{"compound": "1T-niobium disulfide", "system": "ε = +2.4% along [11̄00], all other strain components zero", "method": "GFN1-xTB (tight binding)", "density of states within about 0.2 eV of the Fermi level [states/eV per atom]": 1.155, "mean Fermi velocity [10⁵ m/s]": 1.958, "energy relative to the unstrained cell [meV/atom]": 3.163, "uniaxial stress, positive in tension [GPa]": 2.457}